First-principles data

Task: estimate the DFT (r2SCAN) result for NbLiSe₃ in Cc, no. 9.
Answer: average electron effective mass 2.40 m_e

Task: estimate the r2SCAN+rVV10 result for In₂Ca₆NS in Fm3̄m, no. 225.
Answer: dE_g/dP -3.7 meV/GPa, theoretical volumetric deformation potential of the energy gap 0.17 eV, theoretical slope of the minimum direct gap vs. ln(V/V_0) 0.17 eV, slope of ln(magnetic moment) vs. ln(volume) 0.31 and K 45.8 GPa

Task: estimate the r2SCAN+rVV10 result for C₃H₈NO₆PZn in P2₁/c, no. 14.
Answer: average Bader volume per N atom 11.5 Å3, average Bader volume per H atom 4.3 Å3, average Bader volume per Zn atom 10.7 Å3, average Bader volume per C atom 7.0 Å3, average Bader volume per P atom 2.8 Å3 and average Bader volume per O atom 16.2 Å3

Q: What does r2SCAN+rVV10 give for Tl2SrInCl5 in Cmc21?
A: The formation energy is -1.65 eV per atom.

Task: estimate the r2SCAN+U result for MnTiO4 in I-4m2.
Answer: volume per atom 10.9 A^3/atom

Task: estimate the DFT (r2SCAN) result for PtFeTa₄ in P4/mcc, no. 124.
Answer: K_0 229 GPa

Q: What does hybrid DFT (HSE06) give for ErAgCs₂Cl₆ in Fm3̄m, no. 225 (remark: 4f levels left out)?
A: The theoretical E_g^dir is 5.87 eV.

Q: What does r2SCAN+rVV10 give for Ag₂Cs₃Br₆ in I4/mmm, no. 139?
A: The imaginary part of the dielectric constant due to interband transitions at 3 eV is 0.01 and the imaginary part of the dielectric constant due to interband transitions at 5 eV is 1.0.

Q: What does DFT (r2SCAN) give for Ga₄Pd₂RuCa in R3̄m, no. 166?
A: The calcium 3d density of states at the Fermi energy per eV per calcium atom is 0.29, the ruthenium 4d density of states at the Fermi energy per eV per ruthenium atom is 0.56, the palladium 4d density of states at the Fermi energy per eV per palladium atom is 0.17, the gallium 4s density of states at the Fermi energy per eV per gallium atom is 0.032 and the gallium 4p density of states at the Fermi energy per eV per gallium atom is 0.25.

Q: What does DFT (r2SCAN) give for Ir₅TiSc₂B₂ in P4/mbm, no. 127?
A: The density of electronic states at ε_F is 0.24 per eV per atom.

Task: estimate the DFT (r2SCAN) result for PdMo₂Hf₃ in Cmmm, no. 65.
Answer: width of the hyperbolic region 0.00 eV and average imaginary part of the interband relative permittivity (800–2500 nm) 41

Task: estimate the DFT (r2SCAN) result for Au₃Nb₂ in I4/mmm, no. 139.
Answer: resistivity–mean free path product along the worst axis 16.5 ×10⁻¹⁶ Ω m²